Computed values

| Compound | Case | Functional | Remark | Gibbs energy rise at 25 °C (between the two points that set ωB97M-V's barrier) [kJ/mol] |
|---|---|---|---|---|
| ethylenediamine-assisted reaction GeH₂(SiH₃)-SiH₃ + H2O (aq, Ge-Si cleavage, SiGe cluster model) | direct mechanism with no adduct intermediate, 3 additional explicit waters, etchant concentration 1 mol/L | B3LYP-D4/C-PCM | this method missed its lab check; rough, as its top isn't a saddle; ωB97M-V's barriers for Ge and SiGe are far above those from measured etch rates | 151.6 |